Compound & Symmetry & System & Method & Remark & Result \\
\hline
GaAl7N8 & Cm & interstitial Zn, an ordered alloy & G0W0@r2SCAN + r2SCAN relaxation energies & a lower state may be missing; the host's gap may be too narrow; not converged with the cell's size; not checked against measurements & transition level above valence band (+2/0) 4.07 eV \\
zinc blende Si0.5Ge0.5 & - & P_{Ge}-P_{Si}, ordered phase of the alloy, minimum-energy defect configuration at each q & r2SCAN & not checked against measurements & transition level above valence band (+1/0) 0.32 eV; pressure coefficient of the transition level's height above the valence band (+1/0) 7 meV/GPa; pressure coefficient of the transition level's depth below the conduction band (+1/0) -25 meV/GPa \\
α-Ga2O3 & R-3c, No. 167 & F_{i} & DD-RSH-CAM & a lower state may be missing; the host's gap may be too wide; this method missed its lab check & transition level above valence band (+3/+1) 1.83 eV; transition level below conduction band (+3/+1) 4.07 eV; transition level above valence band (+1/-1) 3.56 eV; transition level below conduction band (+1/-1) 2.34 eV \\
ordered Ge0.25Si0.75 & P-4m2, No. 115 & Se_{Ge}, alloy with ordered site occupancies & G0W0@r2SCAN + r2SCAN relaxation energies & not converged with the cell's size; not checked against measurements & transition level above valence band (+2/+1) 0.42 eV \\
Pd on S's site in free-standing monolayer 2H-WS2 & - & - & r2SCAN+rVV10+SOC & such values missed their lab check & transition level above valence band (0/-1) 1.89 eV; transition level below conduction band (0/-1) -0.17 eV; transition level relative to the vacuum level (0/-1) -3.84 eV \\
alpha-AlF3 & R-3c & Cu on Al's site & r2SCAN with HSE06 band edges & less sure for a partly filled d or f shell; the host's gap may be too narrow; this method missed its lab check & transition level above valence band (0/-1) 4.57 eV; transition level below conduction band (0/-1) 5.95 eV \\
4H-SiC & - & O_{C}, at the 2b Wyckoff position with 4 Si nearest neighbours, average distance 1.88 Å & HSE06 & the host's gap may be too narrow & transition level above valence band (+2/+1) 2.13 eV; transition level below conduction band (+2/+1) 1.01 eV; transition level above valence band (+1/0) 2.50 eV; transition level below conduction band (+1/0) 0.64 eV \\
oxygen interstitial (O_i) in a-In-Ga-Zn-O with In:Ga:Zn = 1:3:2 & - & at a site where it rests at charge 0 as a peroxide ion, with O bonded to Zn at 2.06 Å, In at 2.16 Å, Zn at 2.17 Å, and O bonded to Zn at 1.94 Å, Zn at 1.99 Å & r2SCAN & a learned potential made the glass; not checked against measurements, and a related check on crystals missed; one site in one model & transition level above valence band (0/-2) 0.52 eV \\
monoclinic HfO2 & - & C_{O}-F_{O}, ground-state configuration in each charge state & r2SCAN & the pair may not be bound; not checked against measurements & transition level above valence band (+4/+2) 1.76 eV; pressure coefficient of the transition level's height above the valence band (+4/+2) 8 meV/GPa; pressure coefficient of the transition level's depth below the conduction band (+4/+2) -2 meV/GPa \\
B-Nb2O5 & - & Ta_{i} & DD-RSH-CAM & a lower state may be missing; spin-orbit coupling matters here, and is left out; less sure for a partly filled d or f shell; a charge may not be stable; the guest may have taken a host atom's site; this method missed its lab check & transition level above valence band (+3/+2) 4.15 eV; transition level below conduction band (+3/+2) 0.81 eV \\
cubic GaP & - & Vac_{Ga}-H_{i}, ground-state configuration in each charge state & DD-r2SCAN & not checked against measurements & transition level above valence band (0/-1) 0.53 eV; pressure coefficient of the transition level's height above the valence band (0/-1) -11 meV/GPa; pressure coefficient of the transition level's depth below the conduction band (0/-1) -7 meV/GPa \\
double selenium vacancy on neighbouring sites of one atomic plane in unsupported monolayer GaSe & - & - & dielectric-dependent range-separated hybrid r2SCAN & such values missed their lab check & transition level above valence band (+2/+1) 0.53 eV; transition level below conduction band (+2/+1) 3.20 eV; transition level relative to the vacuum level (+2/+1) -6.26 eV; transition level above valence band (+1/0) 0.98 eV; transition level below conduction band (+1/0) 2.76 eV; transition level relative to the vacuum level (+1/0) -5.82 eV \\
Si2ON2 & Cmc21 & Rh on Si's site & DD-RSH-CAM & less sure for a partly filled d or f shell; the host's gap may be too wide & transition level above valence band (-2/-3) 6.57 eV; transition level below conduction band (-2/-3) 1.54 eV; transition level above valence band (-3/-4) 7.14 eV; transition level below conduction band (-3/-4) 0.97 eV \\
h-BN & P63/mmc, No. 194 & Mo_{B} & r2SCAN+rVV10 with HSE06 band edges & less sure for a partly filled d or f shell; a charge may not be stable; the host's gap may be too narrow & transition level above valence band (-1/-2) 5.29 eV; transition level below conduction band (-1/-2) 0.23 eV \\
C substituting for In in free-standing monolayer InSe & - & - & rev-vdW-DF2 & such values missed their lab check & transition level above valence band (+1/0) 1.02 eV; transition level below conduction band (+1/0) 0.44 eV; transition level relative to the vacuum level (+1/0) -5.14 eV; transition level above valence band (0/-1) 1.46 eV; transition level below conduction band (0/-1) 0.01 eV; transition level relative to the vacuum level (0/-1) -4.70 eV \\
α-Al2O3 & R-3c & interstitial B & r2SCAN with HSE06 band edges & a lower state may be missing; the host's gap may be too narrow & transition level above valence band (-2/-3) 6.59 eV; transition level below conduction band (-2/-3) 1.52 eV \\
wurtzite AlN & P63mc, No. 186 & C_{N}, ground-state configuration in each charge state & DD-r2SCAN & not checked against measurements & transition level above valence band (+1/0) 1.18 eV; pressure coefficient of the transition level's height above the valence band (+1/0) -6 meV/GPa; pressure coefficient of the transition level's depth below the conduction band (+1/0) 49 meV/GPa \\
N on O's site in amorphous In-Ga-Zn oxide (In:Ga:Zn = 4:2:3) & - & at an O site originally bonded to Zn at 1.90 Å, In at 2.05 Å, In at 2.19 Å & HSE06 & a learned potential made the glass; not checked against measurements, and a related check on crystals missed; one site in one model; may include the glass's own relaxation & transition level above valence band (+1/-1) 1.70 eV \\
Sb substituting for Sn in free-standing monolayer SnO & - & - & r2SCAN+rVV10+SOC & one charge is never the lowest in HSE06 (negative U); such values missed their lab check & transition level above valence band (+1/0) 2.15 eV; transition level below conduction band (+1/0) 1.26 eV; transition level relative to the vacuum level (+1/0) -3.71 eV; transition level above valence band (0/-1) 2.33 eV; transition level below conduction band (0/-1) 1.07 eV; transition level relative to the vacuum level (0/-1) -3.53 eV \\
quartz (SiO2) & P3221, No. 154 & Mg_{Si}-Vac_{O}, ground-state configuration in each charge state & DD-r2SCAN & its two charges lie on unlike sites or axes; not checked against measurements & transition level above valence band (-1/-2) 7.22 eV; pressure coefficient of the transition level's height above the valence band (-1/-2) -34 meV/GPa; pressure coefficient of the transition level's depth below the conduction band (-1/-2) 163 meV/GPa \\
hexagonal La2O3 & P-3m1 & vanadium (V, which isn't a vacancy) on La's site & DD-RSH-CAM & less sure for a partly filled d or f shell; r2SCAN misplaces the host's 4f levels; a charge may not be stable; the host's gap may be too wide; this method missed its lab check & transition level above valence band (-1/-2) 5.63 eV; transition level below conduction band (-1/-2) 0.65 eV; transition level above valence band (-2/-3) 5.78 eV; transition level below conduction band (-2/-3) 0.50 eV; transition level above valence band (-3/-4) 6.02 eV; transition level below conduction band (-3/-4) 0.26 eV \\
tausonite (SrTiO3) & - & Si_{Ti} & DD-RSH-CAM & the carriers may be the host's own; a charge may not be stable & transition level above valence band (+2/0) 1.36 eV; transition level below conduction band (+2/0) 2.91 eV \\
Se site substituted by O2 in free-standing 2D 1T-HfSe2 & - & - & rev-vdW-DF2 & the same atoms are lower as another defect; an unsure charge correction; such values missed their lab check & transition level above valence band (+2/0) -0.64 eV; transition level below conduction band (+2/0) 1.21 eV; transition level relative to the vacuum level (+2/0) -6.33 eV \\
zinc blende GaAs & - & Vac_{As}, total spin moment of 1 μB in the 0 charge state and 0 μB in the -1 charge state & HSE06 & one charge is never the lowest (negative U) & transition level above valence band (0/-1) 0.65 eV; transition level below conduction band (0/-1) 0.70 eV \\